4H-SiC, phosphorus-scandium pair (P_Si–Sc_Si), polytype 4H, defect charge 0, local symmetry C1 by HSE06 at r²SCAN's lattice -> average distance between the defect P atom and 2 neighboring C atoms 1.777 Å